When CClF3 (space group Cmc21) is calculated with DFT-HSE06, the calculated lowest direct bandgap is 8.31 eV.

We ran diffusion Monte Carlo on cohesion (with LDA's fixed nodes) on Rb2Sb4S7 (space group P-1) and found that its DMC atomization energy per atom is 3.12 eV atom⁻¹.

We ran DFT-r2SCAN on the (211) surface of GdCoAl4 (space group Pmma) and found that its γ_surf is 1.49 J m⁻².

We ran DFT-r2SCAN on ScMg2Sn (space group P4/mmm) and found that its calculated band-gap energy is 0.00 eV.

We ran r2SCAN+rVV10 on the Gd2IrHg(102) surface (space group P4/mmm) and found that its γ_surf is 1.14 J m⁻².

When InAl4Sb5 (space group Imm2) is calculated with r2SCAN+rVV10, the G is 30 GPa and the elastic modulus is 76 GPa.

When CaCu3Rh4O12 (space group Im-3) is calculated with DFT-r2SCAN, the total magnetic moment per atom is 0.05 μB/atom.

We ran r2SCAN+rVV10 on Ba3V2O8 (barium orthovanadate) (space group R-3m) and found that its total magnetic moment per atom is 0.00 μB/atom.

We ran DFT-r2SCAN on HfAs2 (hafnium diarsenide) (space group Pnma) and found that its volumetric mass density is 9.70 g/cc, its E_hull (compound itself excluded from the hull) is -29 meV atom⁻¹, its cohesive energy (E_coh) is 4.90 eV atom⁻¹ and its Fermi-level density of states is 0.09 per eV per atom.

When Cu2CoO4 (space group Fd-3m) is calculated with DFT-HSE06, the calculated band-gap energy is 0.97 eV.

When LaZnIn (space group P63/mmc) is calculated with DFT-r2SCAN, the volumetric mass density is 6.77 g/cc, the E_hull (compound itself excluded from the hull) is 40 meV atom⁻¹ and the Fermi-level density of states is 0.46 per eV per atom.

When SrLaO2(O2) (space group Cm) is calculated with DFT-r2SCAN (remark: the magnetic order is undecided), the maximum magnetic moment on an individual atom is 0.31 Bohr magnetons, the magnetisation μ0M is 0.12 T and the lowest energy among non-FM spin configurations, referenced to FM is 0.0 meV per magnetic atom.